Crystal, Method, Remark, Result
isolated Ni atom on a graphene sheet under 1.5% in-plane biaxial tensile strain, r2SCAN+rVV10, this method missed its lab check on barriers, hopping diffusion barrier in the easiest direction 0.297 eV
isolated Al adatom on strained Mo(110) (in-plane εxx = εyy = −3%), RPBE, not checked against measurements, hopping diffusion barrier in the easiest direction 0.437 eV
single Au adatom on the Re(0001) surface, DFT (PBEsol), the same calculation in r2SCAN+rVV10 missed its lab check on barriers, hopping diffusion barrier in the easiest direction 0.235 eV
single Os adatom on the Ir(100) surface, DFT (PBEsol), the same calculation in r2SCAN+rVV10 missed its lab check on barriers, hopping diffusion barrier in the easiest direction 1.437 eV; barrier for exchange with a surface atom 0.675 eV
single Zr adatom on the W(211) surface, DFT (PBEsol), the same calculation in r2SCAN+rVV10 missed its lab check on barriers, hopping diffusion barrier in the easiest direction 0.544 eV; hopping diffusion barrier in the second easiest direction 2.860 eV; barrier for exchange with a surface atom 2.212 eV
isolated Ti adatom on Al(111) under 1.5% biaxial tensile strain, RPBE, not checked against measurements, hopping diffusion barrier in the easiest direction 0.188 eV; barrier for exchange with a surface atom 0.389 eV
isolated Co atom adsorbed on Ru(0001) covered by two pseudomorphic Pd overlayers, DFT (PBEsol), not checked against measurements; the added element's arrangement is assumed, hopping diffusion barrier in the easiest direction 0.122 eV
a single Pt adatom on monolayer h-BN, HSE06//r2SCAN+rVV10, the same calculation in r2SCAN+rVV10 missed its lab check on barriers, hopping diffusion barrier in the easiest direction 0.693 eV